First-principles data

Q: What does r²SCAN give for BPt₆SbSr₂ (space group R-3m, No. 166)?
A: The mean Bader charge on strontium atoms is 1.44 e, the mean Bader charge on platinum atoms is -0.61 e, the mean Bader charge on boron atoms is 0.33 e and the mean Bader charge on antimony atoms is 0.46 e.

Task: estimate the r²SCAN result for Fe₄V (space group I4/m, No. 87).
Answer: plasma frequency ωp 4.37 eV, r.m.s. Fermi speed 4.54 ×10⁵ m/s, bulk resistivity × electron mean free path 12.6 ×10⁻¹⁶ Ω m², smallest principal plasma frequency 3.97 eV, highest plasma frequency ωp in any direction 4.56 eV and ρλ product along the best axis 11.7 ×10⁻¹⁶ Ω m²

Q: What does r²SCAN give for Ca2CuAl7 (space group P-4m2)?
A: The CIELAB lightness is 82, the CIELAB a* (+ red, − green) is 1, the yellowness (b*) is -4 and the CIELAB chroma C* is 4.

Q: What does r2SCAN shifted to the HSE06 gap + spin-orbit coupling give for FrK2Au3Bi2 (space group R-3m)?
A: The n(E ⊥ c) at 589 nm is 4.11 and the index of refraction for c-polarized light (589 nm) is 3.86.

Q: What does r²SCAN give for Ca₂Ir₂Mg₃ (space group C2/m, No. 12)?
A: The volume-normalized absorption cross section of a small nanosphere in water (400–700 nm) is 23 μm²/μm³ and the volume-normalized absorption cross section of a small nanosphere in water (700–1350 nm) is 6.0 μm²/μm³.

Task: estimate the r²SCAN result for CaYRu4 (space group F-43m).
Answer: principal EFG component Vzz at the Ca site 0.00 ×10²¹ V/m², principal EFG component Vzz at the Y site 0.00 ×10²¹ V/m², principal EFG component Vzz at the Ru site -3.82 ×10²¹ V/m², η of the EFG at Ru 0.00, magnitude of CQ(Ru) 42.5 MHz and highest ν_NQR(Ru) 12.7 MHz

Task: estimate the r²SCAN result for Ti2C (space group Pnma) (remark: metallic, and in good metals electrons carry most of the heat).
Answer: K/G 1.79, longitudinal sound velocity vL 8.06 km/s, shear wave velocity 4.56 km/s, average sound velocity 5.07 km/s, Debye temp. 638 K and glass limit of κ_lat 1.7 W/m-K

Task: estimate the r2SCAN+rVV10 result for C₆H₆S₅ (space group P2₁/c, No. 14).
Answer: energy above the ground-state hull 173 meV per atom, cohesive energy of the solid 4.39 eV/atom and density 1.80 g/cm3

Q: What does r²SCAN give for GaMg₃Pd (space group Pm, No. 6)?
A: The CIELAB lightness is 89, the CIELAB a* (+ red, − green) is -1, the yellowness (b*) is 1 and the CIELAB chroma C* is 1.

Q: What does r²SCAN give for BiIrSr₄ (space group C2/c, No. 15)?
A: The mean atomic volume is 36.6 Å³/atom.

Task: estimate the r2SCAN+U result for CrGeO₅Y (space group Pbam, No. 55).
Answer: logarithmic volume derivative of the magnetic moment 0.15 and bulk modulus (K) 184 GPa

Q: What does r²SCAN give for Co₂Si₂Zr (space group I4/mmm, No. 139)?
A: The interband part of Im ε(ω) at a photon energy of 3 eV is 11 and the interband part of Im ε(ω) at a photon energy of 5 eV is 8.7.